r²SCAN+rVV10 run on hydroxylated α-cristobalite SiO2(101) (single silanols, 4.9 OH/nm²), gain peak (mostly the bend of OH bonded to Al and Si) in the infrared difference spectrum (after less before, reacting groups only, field normal to the surface, 20 cm-1 line width) of the step Al-O-H* + Hf(NMe2)4 → Al-O-Hf(NMe2)3* + HNMe2 (earlier: AlMe3 monomer binds at O-H and loses Me as CH4, then H2O replaces the grafted group's Me with OH, releasing CH4 (twice)), 1.6 nm² surface cell (remark: such values missed their lab check in r2SCAN+rVV10; the product may have lower forms) finished: harmonic vibrational wavenumber ν̃ = 1225 cm-1
r²SCAN+rVV10 run on Si(110) slab with H atoms on the remaining surface sites, band of the Si-H stretch of SiH bonded to Ge and two Si (one mode per cell) beside the reacting site before the step SiH3CH3(g) → SiH2CH3* + H* (at two bonded surface atoms (bare Ge and bare Ge)), 1.3 nm² surface cell finished: harmonic vibrational wavenumber ν̃ = 2129 cm-1, anharmonic wavenumber ν̃_anh (Morse approximation) = 2048 cm-1, harmonic vibrational frequency upon H-to-D isotopic substitution = 1531 cm-1